HSE06-D3(BJ)//r2SCAN+rVV10 gives the etch step (*Si)(*SiF)2SiF + MeOH(g) → (*Si)(*SiF)2Si(OCH3) + HF(g) (MeOH replacing F) on F-covered Si(110) with one adatom bound to each topmost Si (1.25 nm² cell) (remark: r2SCAN+rVV10 missed its lab check on barriers) an energy barrier from the adsorbed reactants to the transition state of 1.21 eV, a transition-state energy minus the sum of the isolated reactant energies of 0.76 eV, a reverse barrier height measured from the adsorbed product state of 0.59 eV and a maximum energy increase from any state to any later state along the reaction path, counting desorption of 1.21 eV.
ωB97M-V//r2SCAN+rVV10 predicts that the reaction O-Ru(EtCp)* + H2O → O-Ru(OH)* + EtCpH (co-reactant's ligand exchange; following O-H* + Ru(EtCp)(dmpd) → O-Ru(EtCp)* + Hdmpd; the grafted Ru is bonded to one O and one OH of the surface; dmpd = 2,4-dimethylpentadienyl) on α-cristobalite SiO2(101) with 4.9 single silanols per nm² (1.63 nm² cell) (remark: r2SCAN+rVV10 missed its lab check on barriers; a lower path may exist; a spin crossing wasn't calculated) has an activation barrier from the adsorbed state of 1.58 eV, a ΔE‡ measured from the infinitely separated reactants of 0.71 eV, a barrier for the back reaction out of an intermediate of 0.46 eV and an energetic span δE, max(Ej − Ei) with state j after state i, desorption included of 3.89 eV.
RPBE//r2SCAN+rVV10 predicts that the reaction H* + H* → H2(g) (recombinative desorption) at the two atoms of one dimer (Si-H and Si-H) on Si(001)-2×1 surface with a single subsurface Ge atom beneath the reactive site, otherwise clean (2.36 nm² cell) (remark: r2SCAN+rVV10 missed its lab check on barriers) has an activation energy Ea of 2.33 eV and an activation energy of the reverse reaction starting from the adsorbed products of 0.65 eV.